DFT results

revPBE gives TaNb<sub>2</sub>W<sub>3</sub>C<sub>5</sub> (Cm) (remark: doubtful: it includes the strain energy of another functional's geometry) an alloy formation enthalpy from the Cm parent compounds Nb<sub>3</sub>W<sub>3</sub>C<sub>5</sub> and Ta<sub>3</sub>W<sub>3</sub>C<sub>5</sub> of -5.796 meV/atom.